compound, symmetry, system, functional, calculated largest Eg near the Fermi energy [eV], calculated energy separation between the highest filled and lowest empty states [eV], measured
tetragonal zinc selenide (ZnSe), I-4m2, -1% biaxial strain in the (001) plane, GGA-PBE, 1.181, 1.181, unstrained ZnSe (F-43m): band gap = 2.6 eV (0 K)